DFT results

- double perovskite Pb$_2$MgTeO$_6$ (Fm-3m): HSE06 optical permittivity ε$_{opt}$ 4.88, refr. index 2.21, birefringence Δn 0.000, reflectance R (hν < E$_g$) 0.142, electronic part of the polarisability (α$_{el}$) 17.1 Å³ per formula unit
- Fe6O7F5 (C2), at 300 K: r2SCAN+U κ-weighted median phonon group velocity for transport along the most conductive direction 3.0 km/s, median τ$_{ph}$ (heat carriers, highest-κ direction) 6.2 ps
- rhombohedral barium iron rhodium oxide Ba$_3$FeRhO$_6$ (R-3c), at 300 kelvin: r2SCAN+U force from third-order IFCs as % of that from second-order IFCs at classical thermal displacements 15, Γ$_{4ph}$ as a percentage of Γ$_{total}$ for heat-carrying phonons 5, coherence contribution to lattice thermal conductivity in percent 9
- tetragonal ordered InAs$_{0.5}$P$_{0.5}$ (P-4m2), at 600 kelvin: r2SCAN+rVV10 lattice thermal conductivity (κ$_l$) along [100] 14 W/mK, phonon thermal conductivity along b 14 W/mK, lattice thermal conductivity along the c axis 13 W/mK
- CuInCr4S8 (F-43m): r2SCAN centroid of the Cu-projected phonon DOS 121 cm^-1, centroid of the In-projected phonon DOS 136 cm^-1, centroid of the Cr-projected phonon DOS 231 cm^-1, centroid of the S-projected phonon DOS 278 cm^-1
- cubic cobalt gallium sulfide Co$_5$GaS$_8$ (F-43m): r2SCAN E$_f$ -0.57 eV/atom
- monoclinic ordered SnTe$_{0.25}$Se$_{0.5}$S$_{0.25}$ (P2/m): HSE06 + SOC intrinsic thermopower at room temperature with a scattering rate proportional to the density of states 38 uV/K, intrinsic thermopower at 600 K with a scattering rate proportional to the density of states 21 uV/K, intrinsic thermopower at 900 K with a scattering rate proportional to the density of states 11 uV/K
- trigonal scandium tungsten oxide Sc$_2$WO$_6$ (P321): r2SCAN ordinary refractive index 2.240, refractive index for light polarized along the c axis 2.154